DFT results

* amorphous InGaZnO4 of low density (4.75 g/cm³), O atom (neighbours Ga at 1.88 Å (which has 4 O), Ga at 1.95 Å (4 O), Ga at 2.02 Å (4 O); 1.68 Å from the defect) at an O vacancy (charge +2; the missing O was bonded to 1 In and 2 Ga; nearest metals Ga at 1.9 Å, Ga at 2.0 Å, In at 2.4 Å, Ga at 3.3 Å and Ga at 3.5 Å), 1 eV broadening, energy scale calibrated to ZnO's measured peak: r2SCAN with a full core hole (remark: not checked against measurements; a learned potential made the glass) peak cross-section of the O K-edge absorption (1st of 2 peaks) 1.32 Mb, peak cross-section of the O K-edge absorption (2nd of 2 peaks) 0.57 Mb